First-principles data

[PBE+D3(BJ)] BaSnF4 in P4/nmm, -2.4% biaxial strain in the (001) plane, other dimensions held: me* = 0.62 m₀
[r2SCAN] Ag2PbO2 in C2/c, -4.5% biaxial strain in the (001) plane: me* = 0.47 m₀
[TPSS] In3AlN4 in Cm, -1.5% biaxial strain in the (001) plane (remark: doubtful: the gap is so narrow that the bands may be inverted): me* = 0.05 m₀
[PBEsol] BAl5N5P in P3m1, +2.4% uniaxial strain along [0001]: me* = 0.64 m₀
[PBEsol] CdMnCl4, isolated sheet (remark: doubtful): me* = 1.00 m₀
[rev-vdW-DF2] BaSnCl4 in R-3m: me* = 0.75 m₀
[r2SCAN] HfGeO4 in I-4m2: me* = 0.52 m₀
[LDA] SrHgPBr in Pmm2 (remark: doubtful: the gap is so narrow that the bands may be inverted): me* = 0.27 m₀
[LDA] WMo3O8 in P-6m2: me* = 0.64 m₀
[mBJ] Ag2InGaS4 in I-4, +5.4% shear strain between [001] and [100]: me* = 0.25 m₀
[PBEsol] GeSi2O6 in C2, +1% biaxial strain in the (001) plane: me* = 0.52 m₀
[PBE] Sn3SiO8 in P2: me* = 0.20 m₀
[PBE] Sc2O2Se in I4/mmm: me* = 2.93 m₀
[LDA] MgZn2O3 in Cm: me* = 0.23 m₀
[r²SCAN+D4] CuTe2Cl in P21/c: me* = 0.57 m₀
[PBEsol] La2Mn2O7 in Fd-3m, on the lattice of Y2Mn2O7: me* = 0.63 m₀
[optB88-vdW] BaCaTi2O6 in Fm-3m, -1.5% biaxial strain in the (111) plane (remark: doubtful: the result may have an error that comes from the set-up or the analysis): me* = 0.55 m₀
[WC] BiSb5Te9, sheet, +2% uniaxial strain along a shortest lattice vector, other dimensions held: me* = 0.09 m₀
[PBEsol] B3P2As in Cm: me* = 0.34 m₀
[LDA] Ta2O5 in Pmm2, +1.6% biaxial strain in the (001) plane, other dimensions held: me* = 0.55 m₀
[r²SCAN+D4] Bi3SbSe3Te3 in R3m: me* = 0.19 m₀
[PBE] HfGeSiO6 in P2: me* = 0.72 m₀
[LDA] cubic TiO2 in Fm-3m: me* = 0.65 m₀; vs observed: TiO2 (anatase, I41/amd): electron mass 1 m_e (smallest effective mass, slightly oxygen-deficient)
[PBEsol] cubic SrSnO3, at 7.5 GPa: me* = 0.20 m₀
[r2SCAN] AlB5N6 in P-62m, +3% uniaxial strain along [1-100], other dimensions held (remark: doubtful): me* = 0.75 m₀
[r2SCAN] Cd2SSe in R3m, +1.5% biaxial strain in the (0001) plane: me* = 0.12 m₀
[GFN1-xTB (tight binding)] HfTi3O8 in Pm, +2% biaxial strain in the (001) plane, other dimensions held (remark: doubtful: it relaxed to a cell whose proportions differ from the given one's by over 8%): me* = 2.83 m₀
[MS2] Mg5CdO6 in C2/m, +1.5% biaxial strain in the (001) plane: me* = 0.32 m₀
[PBEsol] Hf2ZrSi3N8 in P1, -2% biaxial strain in the (010) plane: me* = 1.13 m₀
[PBE+D3(BJ)] Sn3S5Se in P3m1: me* = 0.37 m₀
[PBE] CsK3Cl4 in R-3m, -2.4% uniaxial strain along [11-20]: me* = 0.45 m₀
[GLLB-SC] w-BN in P63mc, -0.8% biaxial strain in the (11-20) plane: me* = 0.42 m₀